Calculated properties

Crystal; System; Method; Remark; Ga 1s XPS binding energy shift (initial-state approximation) referenced to the mean of all Ga sites in the defect-free film [eV]; ΔEB(Ga 1s, initial state) with respect to the same site in the defect-free cell [eV]
amorphous In-Ga oxide (In:Ga = 1:5); "Ga atom (bonded to 4 O; 3.15 Å from the defect) at an O vacancy holding one H (charge +1; as H on metal; the missing O was bonded to 4 Ga; nearest metals Ga at 1.9 Å, Ga at 2.1 Å, Ga at 2.5 Å, Ga at 2.7 Å and Ga at 3.0 Å)"; r²SCAN; "not checked against measurements; a learned potential made the glass; the structure isn't a minimum in HSE06; includes a lasting rearrangement of the glass; without the cell's charged background, about 0.2 eV higher per unit of positive charge; with the core hole its sign may differ"; 0.39; -0.03
In-Ga-Zn oxide (amorphous, 1:4:1 metal atomic ratio); "Ga atom (bonded to 4 O; 3.05 Å from the defect) at an O vacancy (charge +2; the missing O was bonded to 3 Ga; nearest metals Ga at 2.3 Å, Ga at 2.3 Å, Ga at 2.9 Å, Zn at 3.0 Å and Ga at 3.0 Å)"; r²SCAN; "not checked against measurements; a learned potential made the glass; includes a lasting rearrangement of the glass; without the cell's charged background, about 0.2 eV higher per unit of positive charge; with the core hole its sign may differ"; 0.07; -0.28
amorphous ternary oxide containing gallium and zinc in a mole ratio of 5 to 1; "Ga atom (bonded to 4 O; 3.99 Å from the defect) at an O vacancy with one H 2.0 Å away (charge -1; as H on metal; the missing O was bonded to 3 Ga; the metals nearest to the vacant site are Ga at 1.2 Å, Ga at 1.5 Å, Ga at 2.9 Å, Ga at 3.3 Å and Ga at 3.5 Å)"; r²SCAN; "not checked against measurements; a learned potential made the glass; metals trap two of the electrons; includes a lasting rearrangement of the glass; without the cell's charged background, about 0.2 eV higher per unit of positive charge; with the core hole its sign may differ"; 0.46; 0.06